Calculated properties

crystal; symmetry; method; remark; formation energy [eV/atom]
Ca2CuPtN; P4/mmm, tetragonal; optB88-vdW; -; -0.81
MgYPdRh; F-43m, cubic; SevenNet-l3i5 (machine-learned potential); -; -0.76
K5AuO2Se; P4/mmm, tetragonal; BLYP; -; -1.25
La3YSe6; P3m1, trigonal; DFT-PBEsol; -; -1.90
Ga3BP4; Amm2, orthorhombic; DFT-r2SCAN; -; -0.34
AgIr2Sn2; P-3m1; vdW-DF2; -; 0.12
Fe6Co4MnNi; C2/m, monoclinic; rVV10; doubtful: it includes the strain energy of another functional's geometry; 0.04
orthorhombic WP; -; PET-OMAD-S (machine-learned potential); -; -0.46
Co4PtNi; P6/mmm, hexagonal; DFT (LDA); doubtful: it includes the strain energy of another functional's geometry; 0.09
AgCuAlGaTe4; I-4, tetragonal; DFT-PBEsol; -; -0.24
MgRhSb; F-43m, cubic; DFT (LDA); -; -0.53
MoF3; R-3c, rhombohedral; RPA@r2SCAN; not the ground state; -2.33
MgLaAg2Ga2; P-3m1, trigonal; DFT-r2SCAN; -; -0.40
BaSr2In3Sn3H3; R3, rhombohedral; PBEsol+D3(BJ); -; -0.50
ordered Ba0.25Ca0.75Sn2; R32, rhombohedral; DFT-PBEsol; -; -0.37
NaAuS2; Pmmm; DFT-r2SCAN; -; -0.55